Formula; System; Functional; Minimum Zr–O distance between central atom and ligand [Å]; Longest Zr(center)–O(ligand) distance [Å]; Center-to-ligand Zr-C separation [Å]; Minimum C-Zr-O angle [degrees]; Largest ∠C–Zr–O [degrees]; Smallest angle between two Zr–O bonds at the same Zr atom [degrees]
gaseous Zr(OMe)4(CO)⁻; doublet, anion of: carbonyltetramethoxozirconium; ωB97X-D3(BJ); 1.995; 2.020; 2.284; 80; 126; 92